polar orthorhombic (Pca21) ZrO2 with Lu on 6.25% of the cation sites and compensating vacancies on 1.56% of the O sites ((111) thin film under -2% biaxial strain, one quasirandom Zr30Lu2O63 supercell) was studied in DFT (LDA) (remark: not checked against measurements), where its lattice parameter a equals 5.168 Å, its b equals 4.991 Å and its lattice parameter c equals 5.033 Å.